First-principles data

At the AFQMC level, Al2Se3 (Imm2) shows a cohesive energy of 4.046 eV/atom. When Al2Se3 (phase not stated) is measured, the cohesive energy is 3.93 eV per atom (heats of formation).